Task: estimate the r2SCAN result for MgIr4 (I4/m).
Answer: V<sub>zz</sub> at the Mg nucleus 0.37 ×10²¹ V/m², electric field gradient asymmetry η at the magnesium nucleus 0.00, magnitude of e²qQ/h at the Mg site 1.79 MHz and maximum magnesium nuclear quadrupole resonance (NQR) frequency 0.538 MHz

Task: estimate the r2SCAN result for YPdSi (Imm2, orthorhombic).
Answer: plasma energy ħω_p 3.08 eV, root-mean-square Fermi velocity 4.51 ×10⁵ m/s, resistivity–mean free path product (ρλ) 25.8 ×10⁻¹⁶ Ω m², minimum plasma frequency 2.04 eV, max. plasma freq. 4.18 eV and resistivity scaling figure of merit ρλ for the best axis 13.1 ×10⁻¹⁶ Ω m²